First-principles data

Calculations on RbLuCuSe₃ (space group Cmcm) with r2SCAN+rVV10 yield a minimum Cu–Se interatomic distance of 2.40 angstrom, a minimum Lu–Se interatomic distance of 2.77 angstrom and a minimum Rb–Se interatomic distance of 3.41 angstrom.

Calculations on SrFeO2Br (space group C2/m) with r2SCAN+U yield a minimum Fe–O interatomic distance of 1.90 angstrom, a minimum Sr–O interatomic distance of 2.41 angstrom and a minimum Sr–Br interatomic distance of 3.07 angstrom.

Calculations on BaLa₂CuO₅ (space group I4cm) with r2SCAN+U yield a minimum Cu–O interatomic distance of 1.90 angstrom, a minimum La–O interatomic distance of 2.33 angstrom and a minimum Ba–O interatomic distance of 2.91 angstrom.

With r2SCAN+rVV10, we obtain for Ag3PdCl7 (space group Cm) a minimum Pd–Cl interatomic distance of 2.32 angstrom and a minimum Ag–Cl interatomic distance of 2.52 angstrom.

Calculations on Ca2NbWO6 (space group P21/c) with r2SCAN+U yield a minimum Nb–O interatomic distance of 1.99 angstrom, a minimum W–O interatomic distance of 2.10 angstrom and a minimum Ca–O interatomic distance of 2.33 angstrom.

Calculations on KCaH₃ (space group Pnma) with r2SCAN yield a minimum Ca–H interatomic distance of 2.25 angstrom and a minimum K–H interatomic distance of 2.82 angstrom.

Calculations on RbNa₂AlF₆ (space group P2₁/c) with r2SCAN yield a minimum Al–F interatomic distance of 1.80 angstrom, a minimum Na–F interatomic distance of 2.20 angstrom and a minimum Rb–F interatomic distance of 2.76 angstrom.

Calculations on CaMn₄O₈ (space group C2/m) with r2SCAN+U yield a minimum Mn–O interatomic distance of 1.88 angstrom and a minimum Ca–O interatomic distance of 2.38 angstrom.